First-principles data

Q: What does DFT-r2SCAN give for BaFeTe3 (Cmce)?
A: The ρ is 5.35 g/cc, the energy above the lowest-energy combination of other phases is 119 meV per atom, the atomization energy per atom is 3.50 eV/atom and the Fermi-level density of states is 0.21 per eV per atom.

Task: estimate the DFT-r2SCAN result for Fe9Sn (P-1).
Answer: formation energy from the elements 0.02 eV/atom

Q: What does DFT-r2SCAN give for orthorhombic MnCoSi?
A: The E(lowest collinear) − E(spin spiral) is 0.0 meV per magnetic atom, the turn angle per unit length of the magnetic spiral is 0 ° per nm and the angle away from parallel or antiparallel alignment for the spiral's nearest rotating spins is 0.00 deg.

Q: What does r2SCAN+rVV10 give for CsTl2Fe3O6 (P321)?
A: The largest site-resolved magnetic moment is 3.47 μB, the spontaneous magnetization is 0.00 T and the energy of the lowest non-ferromagnetic order relative to the ferromagnetic state is -463 meV per magnetic atom.